Computed values

FeTeSe in Pmn2_1, No. 31 was studied in HSEsol, where its calculated bandgap equals 1.26 eV.